First-principles data

gaseous WHBr(CO)5
functional: ωB97X-D3(BJ)
μ: 2.55 D